Calculated properties

Crystal & Space group & System & Method & Remark & ΔH relative to P42/mnm [meV per atom] \\
\hline
carbon bisulfide & #64 & at a pressure of 2 GPa & PET-OMat-S+D3(BJ) (machine-learned potential) & - & -20.60 \\
carbon diselenide & #205 & at a pressure of 3 GPa & r²SCAN+D3(BJ) & - & -14.92 \\
CTe2 & P41212 & at 2 GPa & DFT-HSE06 & doubtful: it includes the strain energy of another functional's geometry & -280.1 \\